rev-vdW-DF2 run on SiHCl3 on IrSi(011) (axes b < a < c), Si termination, precovered with 5.1 F per nm², lateral cell area: 1.57 nm² (remark: this method missed its lab check on clean surfaces) finished: E_ads (negative if bound) = -0.47 eV, adsorption energy relative to that on the clean surface (positive = destabilized) = 0.00 eV
optB88-vdW//rev-vdW-DF2 run on SiH3CH3 adsorbed on Si-terminated CoSi2(111) precovered with 5.4 CH3 per nm², 1.12 nm² cell (remark: the same calculation in rev-vdW-DF2 missed its lab check on clean surfaces; the surface itself rearranges) finished: E_ads (negative if bound) = -0.45 eV, adsorption energy relative to that on the clean surface (positive = destabilized) = -0.10 eV
optB88-vdW//rev-vdW-DF2 run on SiH3N(CH3)2 adsorbed on the Cl-precovered (6.9 nm⁻²), Ni/Si-terminated NiSi(111) surface, lateral cell area: 1.16 nm² (remark: the same calculation in rev-vdW-DF2 missed its lab check on clean surfaces) finished: E_ads (negative if bound) = -0.81 eV
rev-vdW-DF2 run on chd adsorbed on Ru(0001) precovered with 7.9 CO per nm², 1.02 nm² cell, chd: 1,3-cyclohexadiene (remark: this method missed its lab check on clean surfaces) finished: E_ads (negative if bound) = -1.83 eV, adsorption energy relative to that on the clean surface (positive = destabilized) = 0.64 eV
RPBE-D3//r2SCAN+rVV10 run on BCl3/Si(111):OH, with each top-layer Si bonded to a single OH, non-dissociative adsorption, θ = 0.87 nm⁻² (remark: not checked against measurements; an idealized termination; a bond of the surface opens) finished: adsorption energy E_ads (negative = exothermic) = -0.69 eV
rev-vdW-DF2 run on AlCl3 adsorbed on Al-terminated θ-CuAl2(001) precovered with 3.8 (Cp) per nm², lateral cell area: 1.83 nm² (remark: this method missed its lab check on clean surfaces; the surface itself rearranges; the search may have missed a lower arrangement of the layer) finished: E_ads (negative if bound) = -1.27 eV
rev-vdW-DF2//r2SCAN+rVV10 run on RuCp2 adsorbed on bare amorphous Al2O3, non-dissociative adsorption, θ = 0.90 nm⁻² (remark: not checked against measurements; one small patch, and a learned potential made the glass; a bond of the surface opens) finished: adsorption energy E_ads (negative = exothermic) = -1.15 eV
rev-vdW-DF2 run on SiH4 on silicon-terminated tetragonal MoSi2(112) with a pre-existing PF3 coverage of 4.0 per nm², lateral cell area: 1.24 nm² (remark: this method missed its lab check on clean surfaces; the surface itself rearranges; the layer rearranges into a lower form than its reference; an adsorbed state may be short-lived; the layer has a lower arrangement that the search missed; the search may have missed a lower arrangement of the layer) finished: E_ads (negative if bound) = -0.34 eV, adsorption energy relative to that on the clean surface (positive = destabilized) = -0.11 eV
r2SCAN+rVV10 run on Ta(NtBu)(NEt2)3 adsorbed on bare Al(111), non-dissociative adsorption, θ = 0.69 nm⁻² (remark: this method missed its lab check; partly dissociated, with a bond stretched by over 18%) finished: adsorption energy E_ads (negative = exothermic) = -1.10 eV
r2SCAN+rVV10 run on adsorbed ZrCl4 on β-Si3N4(10-10) with surface densities of 4.5 nm⁻² NH2 and 4.5 nm⁻² NH, non-dissociative adsorption, θ = 0.76 nm⁻² (remark: not checked against measurements) finished: adsorption energy E_ads (negative = exothermic) = -2.08 eV
rev-vdW-DF2//r2SCAN+rVV10 run on NH2 adsorbed on Ge(110), with one H on each top Ge atom, coverage 0.74 per nm², intact (remark: not checked against measurements; at best metastable, as a reacted form is lower in r2SCAN+rVV10; a bond of the surface opens) finished: adsorption energy E_ads (negative = exothermic) = -1.21 eV
RPBE//rev-vdW-DF2 run on Al(CH3)3 adsorbed on O-precovered Mo(110) with 10.7 O atoms per nm², lateral cell area: 1.12 nm² (remark: the same calculation in rev-vdW-DF2 missed its lab check on clean surfaces; an adsorbed state may be short-lived; it may split as it lands; the layer has a lower arrangement that the search missed) finished: E_ads (negative if bound) = -0.22 eV
optB88-vdW//rev-vdW-DF2 run on CH3CHCH2 adsorbed on Ni-terminated δ-Ni2Si(100) (axes b < a < c) precovered with 13.4 Si per nm², 1.05 nm² cell (remark: the same calculation in rev-vdW-DF2 missed its lab check on clean surfaces; the surface itself rearranges) finished: E_ads (negative if bound) = -1.82 eV, adsorption energy relative to that on the clean surface (positive = destabilized) = -0.45 eV
HSE06-D3//r2SCAN+rVV10 run on CoCp(CO)2 adsorbed on GaN(0001), with NH2 on three in four of the top Ga atoms and NH3 on the rest, non-dissociative adsorption, θ = 0.95 nm⁻² (remark: not checked against measurements; the slab has an unscreened polarization field) finished: adsorption energy E_ads (negative = exothermic) = -0.61 eV
r2SCAN+rVV10 run on RuCp2 adsorbed on bare anatase TiO2(001), non-dissociative adsorption, θ = 0.78 nm⁻² (remark: not checked against measurements; the real surface's reconstruction is left out; the surface is metastable, as it has a lower form; a bond of the surface opens) finished: adsorption energy E_ads (negative = exothermic) = -0.80 eV
rev-vdW-DF2//r2SCAN+rVV10 run on MeOH adsorbed on AlN(10-10), with one OH on each top Al and one H on each top N, non-dissociative adsorption, θ = 1.08 nm⁻² (remark: not checked against measurements; the surface is metastable, as it has a lower form) finished: adsorption energy E_ads (negative = exothermic) = -0.63 eV
rev-vdW-DF2 run on Pt(MeCp)Me3 adsorbed on bare θ-TaN(0001), ending in Ta, non-dissociative adsorption, θ = 1.12 nm⁻² (remark: the same calculation in r2SCAN+rVV10 missed its lab check; partly dissociated, with a bond stretched by over 18%; the surface is metastable, as it has a lower form; at best metastable, as a reacted form is lower in r2SCAN+rVV10) finished: adsorption energy E_ads (negative = exothermic) = -5.68 eV
RPBE run on methanol adsorbed on clean Nb(110), non-dissociative adsorption, θ = 0.81 nm⁻² (remark: the same calculation in r2SCAN+rVV10 missed its lab check; at best metastable, as a reacted form is lower in r2SCAN+rVV10) finished: adsorption energy E_ads (negative = exothermic) = -0.32 eV
optB88-vdW//rev-vdW-DF2 run on atomic Cl adsorbed on Si-terminated MnP-type RhSi(011) (axes b < a < c) precovered with 7.6 Cl per nm², lateral cell area: 1.58 nm² (remark: the same calculation in rev-vdW-DF2 missed its lab check on clean surfaces) finished: E_ads (negative if bound) = -2.54 eV, adsorption energy relative to that on the clean surface (positive = destabilized) = 1.10 eV
r2SCAN+rVV10 run on AlMe2(OiPr) adsorbed on hydroxylated bixbyite In2O3(111), with 3.4 bridging OH per nm², non-dissociative adsorption, θ = 0.56 nm⁻² (remark: not checked against measurements; counts from the monomer, though the vapour can be largely dimers) finished: adsorption energy E_ads (negative = exothermic) = -3.08 eV
RPBE//rev-vdW-DF2 run on cyclo[C(CHCH3)CHCHCHCH] adsorbed on Ru/Si-terminated CsCl-type RuSi(110) precovered with 12.3 Si per nm², lateral cell area: 0.97 nm² (remark: the same calculation in rev-vdW-DF2 missed its lab check on clean surfaces) finished: E_ads (negative if bound) = -0.13 eV
RPBE-D3//r2SCAN+rVV10 run on ZrCl4 adsorbed on fluorinated hexagonal La2O3(0001), with 15.0 F per nm², coverage 0.83 per nm², intact (remark: not checked against measurements; one of several forms of this termination; the surface is metastable, as it has a lower form; a bond of the surface opens) finished: adsorption energy E_ads (negative = exothermic) = -1.16 eV
r2SCAN+rVV10//rev-vdW-DF2 run on CH3CH2I(ad) on a Rh(111) slab preloaded with 1.9 acac ligands per nm², 1.57 nm² cell, acac: acetylacetonate (remark: the same calculation in rev-vdW-DF2 missed its lab check on clean surfaces; the slab's lower magnetic state isn't used) finished: E_ads (negative if bound) = -1.34 eV
RPBE-D3//r2SCAN+rVV10 run on NF3 adsorption on fluorinated bixbyite Y2O3(111), bridging F coverage 3.1 nm⁻², non-dissociative adsorption, θ = 0.52 nm⁻² (remark: not checked against measurements; at best metastable, as a reacted form is lower in r2SCAN+rVV10) finished: adsorption energy E_ads (negative = exothermic) = -0.19 eV
vdW-DF2 run on CO on an initially clean (100) surface of TiC, non-dissociative adsorption, θ = 0.82 nm⁻² (remark: the same calculation in r2SCAN+rVV10 missed its lab check) finished: adsorption energy E_ads (negative = exothermic) = -1.22 eV
optB88-vdW//rev-vdW-DF2 run on adsorbed atomic Cl on Al-terminated Al3Ta(110) precovered with 8.6 × 10¹⁴ C atoms/cm², lateral cell area: 1.4 nm² (remark: the same calculation in rev-vdW-DF2 missed its lab check on clean surfaces; the surface itself rearranges; the layer rearranges into a lower form than its reference; the layer has a lower arrangement that the search missed; may include a further rebuilding of the surface) finished: E_ads (negative if bound) = -4.82 eV
vdW-DF2 run on N2H4 adsorbed on bare Ni(111), coverage 1.20 per nm², intact (remark: the same calculation in r2SCAN+rVV10 missed its lab check) finished: adsorption energy E_ads (negative = exothermic) = -0.83 eV
rev-vdW-DF2//r2SCAN+rVV10 run on SiMe3(NHSiMe3) adsorbed on aminated monoclinic HfO2(001), with 3.8 bridging NH2 and 3.8 bridging OH per nm², non-dissociative adsorption, θ = 0.95 nm⁻² (remark: not checked against measurements; the surface is metastable, as it has a lower form) finished: adsorption energy E_ads (negative = exothermic) = -0.74 eV
optB88-vdW//rev-vdW-DF2 run on Al(iPr-amd)(CH3)2 adsorbed on Al/Cu-terminated η2-CuAl(001) (axes b < c < a), iPr-amd: N,N'-diisopropylacetamidinate (remark: the same calculation in rev-vdW-DF2 missed its lab check) finished: E_ads (negative if bound) = -1.50 eV, formation energy referenced to solid Al and gas-phase CH4, NH3 and H2 = 4.86 eV
optB88-vdW//rev-vdW-DF2 run on Ni(EtCp)2 adsorbed on Al/Ni-terminated NiAl(110) precovered with 11.0 H per nm², lateral cell area: 1.64 nm² (remark: the same calculation in rev-vdW-DF2 missed its lab check on clean surfaces) finished: E_ads (negative if bound) = -1.06 eV, adsorption energy relative to that on the clean surface (positive = destabilized) = 0.08 eV
HSE06-D3//r2SCAN+rVV10 run on OH on freestanding 1L-MoSe2, non-dissociative adsorption, θ = 0.66 nm⁻² (remark: not checked against measurements; at best metastable, as a reacted form is lower in r2SCAN+rVV10) finished: adsorption energy E_ads (negative = exothermic) = -0.48 eV
RPBE//rev-vdW-DF2 run on CO adsorbed on Al-terminated RuAl(100) precovered with 11.2 CO per nm², lateral cell area: 1.07 nm² (remark: the same calculation in rev-vdW-DF2 missed its lab check on clean surfaces) finished: E_ads (negative if bound) = 0.02 eV